Computed values

When Mg5(BO3)3F (space group Pnma) is calculated with DFT-r2SCAN, the elastic constant (C44) is 84.5 GPa, the elastic constant (C55) is 79.0 GPa and the elastic constant (C66) is 83.7 GPa.
We ran r2SCAN+U on Al2PuAmO6 (space group I-42m, #121) and found that its magnetic moment is 1.10 μB/atom.
When Zr6InBi (space group Amm2) is calculated with DFT-r2SCAN, the nearest neighbours (Zr–Zr) is 2.97 Å, the nearest neighbours (Zr–Bi) is 3.05 Å and the nearest neighbours (Zr–In) is 3.05 Å.
When Ta2Ga3Al (space group C2/m, #12) is calculated with DFT-r2SCAN, the states at the Fermi level is 0.29 per eV per atom.
We ran r2SCAN+rVV10 on CsBrF (space group I4/mmm, #139) and found that its electrons per atom (filled shells, Cs 5p) is 5.9, its band centre from the valence band top (filled shells, Cs 5p) is -6.01 eV, its electrons per atom (filled shells, Br 4p) is 5.0, its band centre from the valence band top (filled shells, Br 4p) is -1.75 eV, its electrons per atom (filled shells, F 2p) is 5.8 and its band centre from the valence band top (filled shells, F 2p) is -1.50 eV.
When CaYFe2O6 (space group Pmn21, #31) is calculated with r2SCAN+U, the elastic constant (C44) is 65.2 GPa, the elastic constant (C55) is 90.4 GPa and the elastic constant (C66) is 106 GPa.
When Sc2ZrZn5 (space group I4/mmm, #139) is calculated with DFT-r2SCAN, the mean interband ε2 from 800 to 2500 nm is 36.
When Ca2PtCu3Ge4 (space group P-4m2) is calculated with DFT-r2SCAN, the electrons per atom (filled shells, Ge 4p) is 3.3 and the band centre from the Fermi level (filled shells, Ge 4p) is -3.31 eV.
When K2PdAt4 (space group P4/mmm, #123) is calculated with DFT-HSE06, the theoretical band gap is 0.92 eV.
When Ca2Ir2ZnAl (space group Ibam, #72) is calculated with DFT-r2SCAN, the quadrupole coupling size (Zn) is 3.01 MHz, the highest NQR line (Zn) is 0.880 MHz, the field gradient Vzz (Al) is 0.75 ×10²¹ V/m², the field gradient's asymmetry (Al) is 0.97, the quadrupole coupling size (Al) is 2.64 MHz and the highest NQR line (Al) is 0.703 MHz.
We ran DFT-r2SCAN on Hg7P6Br4 (space group P21/c) and found that its distance to the next valence band is 0.17 eV.
We ran DFT-r2SCAN on Na5LiO2Se (space group P4/mmm, #123) and found that its formation energy is -1.39 eV/atom.